Simulation summary

We ran DFT (PBEsol) on Ga2 N1 P1 [P3m1] and found that its volume is 15.5 Å³/atom.
When C1 Si1 (hexagonal, P63mc) is measured, the mean surface energy is 3 J/m². We ran PET-OMat-S (machine-learned potential) on the C1 Si1 (11-20) surface [R-3m] (9.3 Å film) and found that its surface energy is 2.54 J/m2.
We ran DFT (PBE) on CuPt [P4/mmm] (remark: doubtful: it includes the strain energy of another functional's geometry) and found that its energy of mixing from Cu and Pt in the Fm-3m structure is -123.1 meV/atom.
When the Al1 As1 Ni2 (010) surface [Pmc21] (16.7 Å film) is calculated with DFT (PBE), the work function is 4.69 eV.
When a neutral Nb vacancy in α-NbPd3 (36-atom cell) is calculated with DFT (r2SCAN), the density of states within about 0.4 eV of the Fermi level is 0.520 states/eV per atom.
When a Nb substitutional on W in O3 W1 [P4/nmm] (under -1% of biaxial strain in the (001) plane, 1 in 8) is calculated with DFT (PBEsol), the lattice constant a is 5.284 Å, the lattice constant c is 3.979 Å, the mean distance from the doped site to its 5 nearest neighbours is 1.911 Å and the change in volume per atom is 0.561 %.
In experiments on CsI (Pm-3m), the ionisation energy is 6.4 eV (photoemission threshold). When the rock-salt CsI (001) surface (11.5 Å film) is calculated with DFT (r2SCAN), the ionization energy is 5.70 eV.
We ran rev-vdW-DF2 on a two-dimensional structure of I1 Lu1 P1 Tl1 [R3m] (3 layers) and found that its calculated smallest direct gap is 1.179 eV.
As measured, BP (F-43m) has a bulk modulus of 172 GPa. When zinc-blende BP [F-43m] is calculated with DFT (PBEsol), the bulk modulus is 169 GPa.
We ran PBE+U on Ag1 Cr1 K3 O8 Se1 [P3m1] (remark: doubtful: it includes the strain energy of another functional's geometry) and found that its energy of mixing from K3AgCr2O8 and K3AgSe2O8 in the P-3m1 structure is -0.581 meV/atom.
We ran optB86b-vdW on an As substitutional on Se (next to 3 Ta) in Mo1 Se4 Ta1 [P-6m2] (1 in 16) and found that its density of states within about 0.4 eV of the Fermi level is 0.385 states/eV per atom.
When the Hg1 Se1 Te1 Zn1 (11-20) surface [R3m] (8.8 Å film) is calculated with DFT (PBE), the ionization energy is 5.30 eV.